First-principles data

Task: estimate the HSE12s+SOC result for Rh3Ta4 (space group No. 191).
Answer: density of states within about 0.2 eV of the Fermi energy 0.558 states/eV per atom

Task: estimate the revTPSS result for Al2GaSc2N5 (space group No. 119).
Answer: calculated bandgap 2.39 eV

Q: What does GGA-PBEsol give for Nb3WMo4 (space group P4/mmm)?
A: The c33 is 424.4 GPa, the c44 is 76.03 GPa, the VRH Poisson's ratio is 0.326, the polycrystalline longitudinal elastic wave velocity vl is 5.883 km/s, the shear sound speed (polycrystalline) is 2.988 km/s and the θD^el is 394.9 K.

Q: What does r²SCAN give for RhAl (space group P4mm)?
A: The average volume per atom is 13.6 Å³/atom.

Q: What does r²SCAN give for HfZr2NiRu2 (space group I4mm)?
A: The formation energy is -0.60 eV/atom.

Task: estimate the SOGGA result for CsHF (space group No. 12) (under an applied pressure of 4.5 GPa).
Answer: lowest zone-center optical phonon frequency (negative if imaginary) 34.05 cm⁻¹, mean high-frequency relative permittivity 2.655 and n_avg (long-wavelength limit, mean over directions) 1.629

Task: estimate the HSE result for Al6CuPdBa2 (space group No. 166).
Answer: density of states within about 0.2 eV of the Fermi energy 0.232 states/eV per atom

Task: estimate the TASK result for Cd3Mg2Se2Te3 (space group No. 44).
Answer: me* 0.22 m₀

Task: estimate the PET-OMat-S (machine-learned potential) result for SnLa3Mg2 (space group No. 65) (remark: without LO-TO splitting).
Answer: ω_max(Γ) 188 cm⁻¹

Q: What does TASK give for SnAgLa (space group No. 186)?
A: The density of states within about 0.2 eV of the Fermi energy is 0.110 states/eV per atom.

Q: What does r2SCAN+SOC give for gamma-TaNO (under biaxial strain of +2.4% in the (100) plane, other dimensions fixed)?
A: The strain energy Es is 25.53 meV per atom and the average in-plane stress (tensile positive) is 11.99 GPa.

Q: What does r²SCAN give for CdHgTe2 (space group P-4m2)?
A: The average volume per atom is 35.4 Å³/atom.

Q: What does PET-OMat-S (machine-learned potential) give for Zn3S2Te (space group No. 119)?
A: The G_VRH is 26.62 GPa, the Young's modulus (Voigt–Reuss–Hill average) is 69.08 GPa, the c11 is 104.7 GPa, the c12 is 22.31 GPa, the c13 is 44.67 GPa and the c33 is 78.48 GPa.

Task: estimate the PET-OMat-S (machine-learned potential) result for CrFe2Pd2 (space group I4/mmm) (at 4.5 GPa).
Answer: average volume per atom 12.7 Å³/atom

Task: estimate the PET-OMat-S (machine-learned potential) result for InPdPtLa (space group No. 160).
Answer: compression modulus 84 GPa

Q: What does GGA-PBEsol give for In2ScAlN4 (space group No. 8)?
A: The compression modulus is 198 GPa.

Task: estimate the HSE result for FeLaSi3 (space group No. 107).
Answer: lowest zone-center optical phonon frequency (negative if imaginary) 148.0 cm⁻¹

Task: estimate the GGA-PBEsol result for HgCaSe2 (space group No. 166) (remark: doubtful).
Answer: ε(0) 29.9

Task: estimate the PET-OMAD-S (machine-learned potential) result for Si3CSn2 (space group No. 44).
Answer: G_VRH 30.50 GPa, Young's modulus (Voigt–Reuss–Hill average) 81.74 GPa, VRH Poisson's ratio 0.340, empirical Vickers hardness estimate 4.605 GPa, polycrystalline longitudinal elastic wave velocity vl 5.267 km/s and shear sound speed (polycrystalline) 2.592 km/s

Task: estimate the revTPSS result for MgSiN2 (space group No. 166).
Answer: average volume per atom 13.1 Å³/atom

Task: estimate the GGA-PBEsol result for HgCuAuGeS4 (space group No. 82) (lattice fixed to that of AuCuHgSiS4) (remark: without LO-TO splitting).
Answer: ω_max(Γ) 372 cm⁻¹

Task: estimate the GGA-PBEsol result for In2Au2TeSe3 (space group No. 5).
Answer: compression modulus 26 GPa

Q: What does HISS+SOC give for Y2SiMoO8 (space group No. 82) (under biaxial strain of +2.4% in the (001) plane, other dimensions fixed)?
A: The calculated bandgap is 4.26 eV.

Task: estimate the HSE12 result for AlGaAgCuO4 (space group No. 82) (remark: doubtful).
Answer: calculated bandgap 1.77 eV

Task: estimate the r²SCAN result for SiGe2 (space group No. 20).
Answer: mass density 4.805 g cm⁻³, avg. NN distance rNN 2.429 Å, a-axis lattice constant 8.272 Å, b-axis length 8.296 Å, c 6.983 Å and average nearest-neighbor distance around Ge (CN = 4) 2.459 Å

Q: What does TASK give for AlHg2CuSe4 (space group No. 82)?
A: The me* is 0.09 m₀.

Q: What does LDA give for CoIrMnGe (space group No. 216)?
A: The average volume per atom is 12.5 Å³/atom.

Q: What does PET-OMat-S (machine-learned potential) give for GaCsBr3 (space group No. 12)?
A: The average volume per atom is 43.3 Å³/atom.

Q: What does PET-OMat-S (machine-learned potential) give for MgCeSn (space group I4/mmm)?
A: The lowest zone-center optical phonon frequency (negative if imaginary) is 53.76 cm⁻¹.

Q: What does PBEsol+D3(BJ) give for SiF4 (space group No. 217) (under an applied pressure of 6 GPa)?
A: The average volume per atom is 11.8 Å³/atom.

Task: estimate the LDA result for SrBa2As2 (space group No. 164) (remark: doubtful: the gap is so narrow that the bands may be inverted).
Answer: me* 0.35 m₀

Q: What does LAK give for Al6NiRu5 (space group No. 123)?
A: The density of states within about 0.4 eV of the Fermi energy is 0.617 states/eV per atom.